{"formula": "C8H4Cr2S8P2", "sg": "Cmce", "xc": "HSE06 hybrid DFT", "remark": "doubtful", "average electron effective mass [m_e]": 3.11}
{"formula": "MnWN₂", "sg": "P6₃/mmc, hexagonal", "xc": "HSE03", "calculated E_gap [eV]": 0.00}